Calculated properties

| formula | case | functional | remark | trap energy above the valence band of 1L WS2, +3/+2 transition [eV] |
|---|---|---|---|---|
| V_O+NH defect near the interface of a-HfO2 on single-layer WS2 | 1.1 Å into the amorphous HfO2 from interface 1 | TASK | one site in one model; one charge is only metastable; the glass itself may hold the carrier; the passivant doesn't stay bonded at the defect; the same calculation in HSE06 missed its lab check | -0.77 |